Computed values

We ran transition-state theory on r²SCAN+rVV10 (no better than guessing on published processes) on the initial uptake of TaCl5 after the inhibitor aniline (100 Pa; a layer with a one-molecule gap in each cell wherever it stays) on bare copper(111) versus amorphous SiO2, OH coverage 4.1 nm⁻² (p_precursor = 10 Pa) (remark: this method missed its lab check on sticking probabilities; first steps on ideal surfaces, not a film's selectivity; one patch of a glass that a learned potential made; the limits are for a further step that takes 1 s or no time; the slab has a lower form; this approach missed its lab check on selectivity) and found that its lower limit of log10 of the uptake rate on Cu(111) over that on SiO2 (250 °C) is -29.5, its lower limit of log10 of the uptake rate on Cu(111) over that on SiO2 (400 °C) is -2.0, its lower limit of log10 of the uptake rate on Cu(111) over that on SiO2 (550 °C) is -4.4, its upper limit of log10 of the uptake rate on Cu(111) over that on SiO2 (250 °C) is -17.7, its upper limit of log10 of the uptake rate on Cu(111) over that on SiO2 (400 °C) is 0.2 and its upper limit of log10 of the uptake rate on Cu(111) over that on SiO2 (550 °C) is 0.4.